Calculated properties

At the HSE level, PdCuIn4 [P4/mmm] shows a second-order elastic constant C11 of 113.5 GPa, a second-order elastic constant C12 of 46.77 GPa, a second-order elastic constant C13 of 50.33 GPa, a second-order elastic constant C33 of 125.6 GPa and a second-order elastic constant C44 of 33.06 GPa.